First-principles data

At the RPBE on rescaled r2SCAN geometries level, the Cl-Cl pair (Cl off-centre on a vacant Ru site) in Ru (P63/mmc) (96-site supercell, 2.81 Å apart, on lattice sites 2.65 Å apart, sharing no host neighbours, each Cl beside 4 Ru) (remark: the same calculation in r2SCAN missed its lab check on indium's pairs in Cu and Ag; may include binding to the vacancy beside Cl) shows a binding energy of the complex (positive if association is favoured) of 1.067 eV.
At the r2SCAN meta-GGA level, the Ni-N pair (Ni on Cu's site and interstitial N) in Cu (Fm-3m) (108-site supercell, 1.80 Å apart, sharing 4 host neighbours, N beside 5 Cu) (remark: not checked against measurements) shows a binding energy of the complex (positive if association is favoured) of 0.365 eV.